(211) twinning boundary of C11b MoSi2 by DFT (r2SCAN) (remark: not checked against measurements) -> grain boundary energy per unit area 1.551 J m⁻², areal excess volume 0.22 angstrom
Σ3 asymmetric tilt GB in fcc Cu, (771) plane of one grain facing (113) of the other, tilt axis [1-10] by DFT (PBEsol) (remark: the same calculation in r2SCAN missed its lab check) -> grain boundary energy per unit area 0.433 J m⁻²
Σ83 (119)[1-10] symmetric tilt grain boundary in diamond-cubic C by DFT (r2SCAN) (remark: not checked against measurements; a lower structure may exist) -> grain boundary energy per unit area 3.471 J m⁻², volume expansion per unit grain boundary area 0.17 angstrom
Σ89 (994)[1-10] symmetric tilt grain boundary in bcc Mo by DFT (r2SCAN) (remark: this method missed its lab check) -> grain boundary energy per unit area 2.277 J m⁻², areal excess volume 0.26 angstrom
(11-21) twin boundary in WC-type WC by DFT (r2SCAN) (remark: not checked against measurements) -> grain boundary energy per unit area 2.801 J m⁻², areal excess volume 0.16 angstrom
Σ19 (116)[1-10] symmetric tilt grain boundary in diamond-cubic Si by DFT (r2SCAN) (remark: not checked against measurements; a lower structure may exist; may depend on the cell's size) -> grain boundary energy per unit area 0.933 J m⁻², volume expansion per unit grain boundary area 0.23 angstrom
Σ9 (111)/(-1-15)[1-10] asymmetric tilt grain boundary in rock-salt HfN by RPBE (remark: not checked against measurements; a lower structure may exist) -> grain boundary energy per unit area 1.470 J m⁻²
Σ33 [1-10](554) symmetrical tilt grain boundary in body-centered cubic tungsten by RPBE (remark: the same calculation in r2SCAN missed its lab check) -> grain boundary energy per unit area 2.459 J m⁻²
asymmetric 44.4° grain boundary (1 -11 5)/(-1 -1 1) (Σ21) in fluorite NiSi2 by DFT (r2SCAN) (remark: not checked against measurements) -> grain boundary energy per unit area 1.02 J m⁻²
Σ25 (534)[11-2] symmetric tilt CSL boundary in FCC rhodium by RPBE (remark: the same calculation in r2SCAN missed its lab check) -> grain boundary energy per unit area 1.193 J m⁻²
Σ5 (001) twist grain boundary in bcc Fe by RPBE (remark: the same calculation in r2SCAN missed its lab check) -> grain boundary energy per unit area 1.512 J m⁻²
Σ35 (513)[11-2] symmetric tilt grain boundary in bcc Ta by RPBE (remark: the same calculation in r2SCAN missed its lab check; may depend on the cell's size) -> grain boundary energy per unit area 1.427 J m⁻²
the Σ27 (115)[1-10] symmetric tilt grain boundary in fluorite CoSi2 by DFT (PBEsol) (remark: not checked against measurements; may include another fault beside the boundary; a lower structure may exist) -> grain boundary energy per unit area 0.977 J m⁻²
the Σ59 (7-13)[11-2] symmetric tilt grain boundary in fcc Al by DFT (PBEsol) (remark: the same calculation in r2SCAN missed its lab check) -> grain boundary energy per unit area 0.556 J m⁻²
the asymmetric 41° grain boundary (1 0 -1 -2)/(-1 6 -5 -16) in hcp Ru by DFT (PBEsol) (remark: not checked against measurements) -> grain boundary energy per unit area 2.34 J m⁻²
Σ3 asymmetric tilt GB in fcc Au, (55-7) plane of one grain facing (-1-13) of the other, tilt axis [1-10] by DFT (PBEsol) (remark: the same calculation in r2SCAN missed its lab check; a lower structure may exist; may depend on the cell's size) -> grain boundary energy per unit area 0.379 J m⁻²
the Σ3 (111)[1-10] symmetric tilt grain boundary in rock-salt TaC by RPBE (remark: not checked against measurements; sensitive to the k-points) -> grain boundary energy per unit area 0.218 J m⁻²
asymmetric 85° grain boundary (3 2 -5)/(-2 1 -13) in D023 Al3Zr by RPBE (remark: not checked against measurements) -> grain boundary energy per unit area 1.09 J m⁻²
Σ13 (510)[001] symmetric tilt grain boundary in CsCl-type NiAl by DFT (r2SCAN) (remark: not checked against measurements) -> grain boundary energy per unit area 1.153 J m⁻², areal excess volume 0.30 angstrom
Σ31 (651)[-111] symmetric tilt grain boundary in rock-salt TiN by DFT (r2SCAN) (remark: not checked against measurements) -> grain boundary energy per unit area 2.243 J m⁻², areal excess volume 0.45 angstrom
the (121) twin boundary in C54 TiSi2, with a the shortest axis and c the longest by DFT (PBEsol) (remark: not checked against measurements) -> grain boundary energy per unit area 1.298 J m⁻²
the Σ27 (552)[1-10] symmetric tilt grain boundary in CsCl-type IrAl by DFT (PBEsol) (remark: not checked against measurements; a lower structure may exist; may depend on the cell's size) -> grain boundary energy per unit area 1.503 J m⁻²
Σ3 (110) twist grain boundary in rock-salt TiC by RPBE (remark: not checked against measurements) -> grain boundary energy per unit area 2.403 J m⁻²
the asymmetric 113° grain boundary (-1 0 2)/(0 2 -1) in MnP-type NiSi by DFT (PBEsol) (remark: not checked against measurements) -> grain boundary energy per unit area 1.24 J m⁻²